Calculated properties

HSE06 hybrid DFT gives a hafnium-on-silicon substitution neighboring a fluorine-on-oxygen substitution (Hf_Si–F_O) in alpha-quartz SiO2 in P3221, no. 154 (charge 0, spin 1/2, about C1 symmetry, nucleus: O with 2 Si at 1.62 Å, 1.62 Å from the atom with the most spin, the lower in isotropic coupling's size of 2 such) (remark: this charge is never the stable one) a ¹⁷O isotropic hyperfine coupling constant of -43.9 MHz, an A_dip(¹⁷O) (A∥ = A_iso + 2A_dip) of -4.08 MHz, a C_Q(¹⁷O) of -5.56 MHz, a nuclear quadrupole coupling asymmetry η of 0.24, a net spin within the atom's Voronoi cell of 0.028 electrons and a net s-electron spin within the atom's projector augmented-wave sphere of 0.005 electrons.